Calculated properties

delafossite CuInO2 [R-3m] by HSE06 => calculated band gap 1.70 eV
h-boron nitride by HSE06 => calculated band gap 5.52 eV [lab value: band gap 5.97 eV (hexagonal, single crystal)]
MgAg₃ [P6₃/mmc] by LAK (remark: doubtful: it includes the strain energy of another functional's geometry) => formation energy 0.00 eV/atom
SrZrSO₆ [P312] by PBEsol (remark: doubtful) => hole mass (harmonic mean over directions) 3.408 m_e
Zn2Ge2PAs3 [C2] by r2SCANh => volume 21.7 Å³/atom
Au₂B [Pnnm] by HSE06 => volume 15.4 Å³/atom
Ca2SF2 [P-3m1] by HSE06 => calculated smallest direct gap 4.792 eV
InGa6P7 [R3m] by PBEsol (remark: doubtful) => mean electronic relative permittivity 10.83, long-wavelength refractive index (mean over directions) 3.290
Pt2SeS [Fmmm] by r2SCAN (remark: doubtful: the cell and its end members may not have kept one structure) => energy of mixing from PtS and PtSe in the P42/mmc structure 23.59 meV/atom
Li₂HfI₆ [P3̄1m] by PET-OMAD-S+D3(BJ) (machine-learned potential) => bulk modulus 20 GPa
W2Ag [Fmmm] by r2SCAN => lattice constant a 3.182 Å, lattice constant b 4.404 Å, lattice constant c 14.02 Å, density 16.08 g/cm³, mean distance to the nearest neighbour 2.714 Å
SnMoS₂Se₂ [P3m1] by rVV10 => bulk modulus 40 GPa
Mg₂Cd₂HgTe₅ [R3m], -3.6% (0001) biaxial strain, out-of-plane dimension fixed by HSE06 => mean distance to the nearest neighbour 2.750 Å, shortest distance from Cd to its first shell of neighbours 2.767 Å, longest distance from Cd to its first shell of neighbours 2.788 Å
ZrTiPt₂Si₂ [P4̄m2], under biaxial strain of -4.5% in the (001) plane by LDA => volume 16.7 Å³/atom
KCuF₂ [R3̄m] by HSE06 => calculated band gap 3.94 eV
Ga₂PSb [C2/m] by PBEsol => density of states within about 0.2 eV of the Fermi level 0.414 states/eV per atom, mean Fermi velocity 9.474 10⁵ m/s
Pb5SnTe6 [C2/m], +0.75% biaxial strain in the (100) plane by PET-MAD-S 1.6 (machine-learned potential) (remark: without LO-TO splitting) => highest zone-center phonon 106 cm-1
TaAgZn2 [P4mm] by PET-OMat-S (machine-learned potential) => shear modulus (Hill average) 43.64 GPa, Young's modulus (Hill average) 115.9 GPa, elastic constant C11 185.8 GPa, elastic constant C12 73.98 GPa, elastic constant C13 98.21 GPa, elastic constant C33 117.9 GPa
Hf2PtNi [Amm2] by HSE12s => calculated band gap 0.00 eV
SrZn2Pd3 [P6/mmm] by vdW-DF2 => density of states within about 0.4 eV of the Fermi level 0.316 states/eV per atom, highest zone-centre vibration of the computed cell 203.6 cm⁻¹
GeTiO₄ [Cmmm] by AK13 => calculated smallest direct gap 1.825 eV
WRu₂Ag [Cmcm] by HSEsol => density of states within about 0.2 eV of the Fermi level 0.628 states/eV per atom
FePdPt₂ [P4/mmm], [110] axis strained uniaxially by -0.75% by r2SCAN => lowest optical phonon at the zone centre (negative if imaginary) 102.0 cm⁻¹
Zn₃SSe₂ [Cmc2₁] by HSE06 => calculated smallest direct gap 2.880 eV